amorphous InGaZnO4 of low density (5.24 g/cm³), metal with a share of the trapped electrons at interstitial H (charge -1; with two electrons trapped on metals) by r2SCAN ΔSCF (remark: not checked against measurements; a learned potential made the glass; without the cell's charged background, about 0.2 eV higher per unit of positive charge; some sites may ionize in a larger cell; some sites aren't minima in HSE06; most sites include a lasting rearrangement of the glass; most sites are probably less stable than at charge +1) => In 3d BE shift vs. the defect-free film's In mean (average of 37 In sites) -0.38 eV, lowest shift in In 3d core-electron binding energy (ΔCEBE) among 37 indium sites, measured from the indium mean in the defect-free film -1.25 eV, In 3d chemical shift with respect to the average In 3d binding energy in the defect-free film, highest of 37 sites where that atom is indium 0.40 eV, avg. ΔBE(In 3d) (14 sites bonded to 4 O, vs. mean In BE of the defect-free film) -0.40 eV
Al₂O₃ on In₃GaZn₂O₈ (both amorphous), In atom (bonded to 6 O at 1.99 to 2.46 Å; 3.6 Å from the defect's centre; 6.6 Å into the amorphous In3GaZn2O8 from the other interface) at an O vacancy (charge +2; 6.8 Å into the amorphous In3GaZn2O8 from the interface) in a stack by HSE06 ΔSCF (remark: atoms' shifts narrowly missed their lab check; one small model of the interface; includes a wider rearrangement of the stack; an unsure alignment) => defect-induced shift in the In 3d binding energy of the same atom 0.16 eV
amorphous multicomponent oxide with In, Ga and Zn cations in a mole ratio of 5:1:3, In atom (with a share of the trapped electrons; neighbours O at 2.16, 2.18, 2.23 and 2.28 Å; nearest metal Ga at 2.86 Å; 2.08 Å from the defect) at an O vacancy holding one H (charge -1; as H on metal; the missing O was bonded to 2 In, 1 Ga and 1 Zn; nearest metals Ga at 1.8 Å, In at 2.1 Å, In at 2.2 Å, Zn at 2.2 Å and In at 3.5 Å) by LAK ΔSCF on r2SCAN geometries (remark: not checked against measurements; a learned potential made the glass; it may ionize in a larger cell; metals trap two of the electrons, and in HSE06 such forms are almost never as stable as charge +1; without the cell's charged background, about 0.2 eV higher per unit of positive charge) => In 3d core-level binding energy shift relative to the In average in the defect-free film -0.56 eV
amorphous multicomponent oxide with In, Ga and Zn cations in a mole ratio of 2:1:3, In atom (with a share of the trapped electrons; neighbours O at 2.05, 2.18, 2.50 and 2.50 Å; nearest metal In at 2.72 Å; 1.36 Å from the defect) at an O vacancy holding one H (charge -1; as H on metal; the missing O was bonded to 2 In and 2 Zn; nearest metals In at 1.4 Å, In at 2.3 Å, Zn at 2.4 Å, Zn at 3.1 Å and Zn at 3.1 Å) by r2SCAN ΔSCF (remark: not checked against measurements; a learned potential made the glass; it may ionize in a larger cell; metals trap two of the electrons, and in HSE06 such forms are almost never as stable as charge +1; without the cell's charged background, about 0.2 eV higher per unit of positive charge) => In 3d core-level binding energy shift relative to the In average in the defect-free film -0.57 eV
amorphous indium-zinc oxide (2:1 In:Zn), In atom (with a share of the trapped electrons; neighbours O at 2.11, 2.25, 2.31 and 2.43 Å; nearest metal In at 2.78 Å; 1.88 Å from the defect) at an O vacancy (charge 0; the missing O was bonded to 3 In; nearest metals In at 1.9 Å, In at 2.0 Å, In at 2.5 Å, Zn at 3.0 Å and Zn at 3.1 Å) by HSE06 ΔSCF on r2SCAN geometries (remark: not checked against measurements; a learned potential made the glass) => In 3d core-level binding energy shift relative to the In average in the defect-free film -0.05 eV
SiO₂ on InGaZnO₄ (both amorphous, model 2), In atom (bonded to 4 O at 2.03 to 2.22 Å; 2.9 Å from the defect's centre; 5.7 Å into the amorphous InGaZnO4 from the other interface) at an O vacancy with added Cl (charge +1; 6.4 Å into the amorphous InGaZnO4 from the interface) in a stack by HSE06 ΔSCF (remark: atoms' shifts narrowly missed their lab check; one small model of the interface; includes a wider rearrangement of the stack) => defect-induced shift in the In 3d binding energy of the same atom -0.15 eV
amorphous indium-zinc oxide (5:1 In:Zn), In atom (neighbours O at 2.05, 2.08, 2.10, 2.12 and 2.17 Å; nearest metal Zn at 3.13 Å; 2.7 Å from the defect) at an O vacancy (charge +2; the missing O was bonded to 4 In; nearest metals In at 2.3 Å, In at 2.7 Å, In at 2.7 Å, In at 2.8 Å and In at 3.4 Å) by HSE06 ΔSCF on r2SCAN geometries (remark: not checked against measurements; a learned potential made the glass; without the cell's charged background, about 0.2 eV higher per unit of positive charge) => In 3d core-level binding energy shift relative to the In average in the defect-free film -0.03 eV
In₂O₃ (amorphous), random atom, pristine by LAK ΔSCF on r2SCAN geometries (remark: not checked against measurements; a learned potential made the glass) => average In 3d chemical shift from the mean indium binding energy in the defect-free film (14 sites) 0.01 eV, In 3d BE shift vs. the defect-free film's In mean (lowest of 14 sites) -0.32 eV, XPS binding-energy shift of In 3d from the indium average in the defect-free film (highest value among 14 sites) 0.32 eV, dispersion (1 s.d.) of indium 3d core-level shifts among 14 sites 0.18 eV, average O 1s chemical shift from the mean oxygen binding energy in the defect-free film (56 sites) 0.02 eV, O 1s BE shift vs. the defect-free film's O mean (lowest of 56 sites) -0.60 eV
amorphous indium-gallium oxide (1:1 In:Ga), In atom (with a share of the trapped electrons; neighbours O at 2.20, 2.27, 2.37 and 2.40 Å; nearest metal Ga at 3.19 Å; 1.95 Å from the defect) at an O vacancy (charge 0; the missing O was bonded to 2 In and 2 Ga; nearest metals In at 2.0 Å, Ga at 2.0 Å, Ga at 2.4 Å, In at 2.9 Å and In at 3.4 Å) by HSE06 ΔSCF on r2SCAN geometries (remark: not checked against measurements; a learned potential made the glass) => In 3d core-level binding energy shift relative to the In average in the defect-free film -0.62 eV
amorphous In-Ga oxide (In:Ga = 1:2), In atom (with a share of the trapped electrons; neighbours O at 2.14, 2.20, 2.28, 2.34, 2.53 and 2.62 Å; nearest metal In at 2.69 Å; 2.66 Å from the defect) at interstitial H (charge -1; as a hydroxyl; nearest metals Ga at 2.4 Å, Ga at 2.6 Å, In at 2.7 Å, Ga at 2.9 Å and In at 2.9 Å) by r2SCAN ΔSCF (remark: not checked against measurements; a learned potential made the glass; metals trap two of the electrons, and in HSE06 such forms are almost never as stable as charge +1; includes a lasting rearrangement of the glass; without the cell's charged background, about 0.2 eV higher per unit of positive charge) => In 3d core-level binding energy shift relative to the In average in the defect-free film -0.21 eV
amorphous In-Ga-Zn oxide (In:Ga:Zn = 5:1:6), In atom (with a share of the trapped electrons; neighbours O at 2.10, 2.32, 2.35, 2.39 and 2.47 Å; nearest metal Zn at 2.72 Å; 2.86 Å from the defect) at interstitial H (charge -1; as a hydroxyl; nearest metals Zn at 2.6 Å, In at 2.7 Å, Ga at 2.8 Å, In at 2.9 Å and In at 2.9 Å) by HSE06 ΔSCF on r2SCAN geometries (remark: not checked against measurements; a learned potential made the glass; it may ionize in a larger cell; metals trap two of the electrons, and in HSE06 such forms are almost never as stable as charge +1; without the cell's charged background, about 0.2 eV higher per unit of positive charge) => In 3d core-level binding energy shift relative to the In average in the defect-free film -0.67 eV
amorphous In-Zn oxide (In:Zn = 1:1), In atom (with a share of the trapped electrons; neighbours O at 2.14, 2.18, 2.25 and 2.38 Å; nearest metal In at 3.00 Å; 1.71 Å from the defect) at an O vacancy with one H 2.2 Å away (charge -1; as H on metal; the missing O was bonded to 2 In and 1 Zn; the metals nearest to the vacant site are Zn at 1.7 Å, In at 1.7 Å, In at 1.9 Å, Zn at 3.1 Å and Zn at 3.5 Å) by LAK ΔSCF on r2SCAN geometries (remark: not checked against measurements; a learned potential made the glass; it may ionize in a larger cell; metals trap two of the electrons, and in HSE06 such forms are almost never as stable as charge +1; without the cell's charged background, about 0.2 eV higher per unit of positive charge) => In 3d core-level binding energy shift relative to the In average in the defect-free film -0.44 eV
beta-Ga2O3 [C2/m], Ge on Ga's site next to In on Ga's site, charge +1, on the Ga site with 4 O at 1.84 to 1.87 Å and the Ga site with 6 O at 1.94 to 2.07 Å, atom: In with 6 O at 2.08 to 2.19 Å, part of the defect by r2SCAN ΔSCF (remark: such values missed their lab check, which had only other elements) => In 3d core-level binding energy shift relative to substitutional In on the Ga site in charge state 0 0.43 eV, initial-state contribution to the In 3d core-level shift relative to substitutional In on the Ga site in charge state 0 0.43 eV, final-state contribution to the In 3d core-level shift relative to In on the Ga site in charge state 0 0.00 eV
amorphous In-Ga oxide (In:Ga = 2:1), In atom (with a share of the trapped electrons; neighbours O at 2.16, 2.25, 2.25 and 2.27 Å; nearest metal In at 2.86 Å; 1.89 Å from the defect) at an O vacancy holding one H (charge -1; as H on metal; the missing O was bonded to 3 In and 1 Ga; nearest metals In at 1.9 Å, Ga at 2.1 Å, In at 2.1 Å, In at 2.6 Å and In at 3.3 Å) by HSE06 ΔSCF on r2SCAN geometries (remark: not checked against measurements; a learned potential made the glass; the structure isn't a minimum in HSE06; it may ionize in a larger cell; metals trap two of the electrons, and in HSE06 such forms are almost never as stable as charge +1; without the cell's charged background, about 0.2 eV higher per unit of positive charge) => In 3d core-level binding energy shift relative to the In average in the defect-free film -0.45 eV
amorphous multicomponent oxide with In, Ga and Zn cations in a mole ratio of 10:1:1, In atom (with a share of the trapped electrons; neighbours O at 2.14, 2.17, 2.19 and 2.32 Å; nearest metal Ga at 2.75 Å; 1.62 Å from the defect) at an O vacancy (charge 0; the missing O was bonded to 2 In and 1 Ga; nearest metals Ga at 1.5 Å, In at 1.6 Å, In at 2.3 Å, In at 3.2 Å and In at 3.5 Å) by LAK ΔSCF on r2SCAN geometries (remark: not checked against measurements; a learned potential made the glass) => In 3d core-level binding energy shift relative to the In average in the defect-free film 0.10 eV
amorphous In-Ga oxide (In:Ga = 3:1), In atom (neighbours O at 2.12, 2.19, 2.21, 2.22 and 2.41 Å; H at 1.85 Å; nearest metal In at 3.03 Å; 1.85 Å from the defect) at an O vacancy holding one H (charge -1; as H on metal; the missing O was bonded to 3 In and 1 Ga; nearest metals In at 2.1 Å, In at 2.2 Å, Ga at 2.5 Å, In at 2.7 Å and In at 3.6 Å) by LAK ΔSCF on r2SCAN geometries (remark: not checked against measurements; a learned potential made the glass; it may ionize in a larger cell; metals trap two of the electrons, and in HSE06 such forms are almost never as stable as charge +1; without the cell's charged background, about 0.2 eV higher per unit of positive charge) => In 3d core-level binding energy shift relative to the In average in the defect-free film 0.26 eV